- InGaZnO4 in a low-density amorphous state at 4.75 g/cm³, In atom (neighbours O at 2.12, 2.13, 2.18 and 2.32 Å; nearest metal Ga at 2.97 Å; 1.69 Å from the defect) with the most spin in its sphere at an O vacancy holding one H (charge 0; as H on metal; the missing O was bonded to 1 In, 1 Ga and 1 Zn; nearest metals In at 1.7 Å, Zn at 2.2 Å, Zn at 3.2 Å, In at 3.4 Å and Ga at 3.4 Å): HSE06 on r²SCAN geometries (remark: a learned potential made the glass; this form is never the stable one in HSE06) net s spin on the atom (in its PAW sphere) 0.204 electrons, net p spin on the atom (in its PAW sphere) 0.096 electrons, net d spin on the atom (in its PAW sphere) 0.002 electrons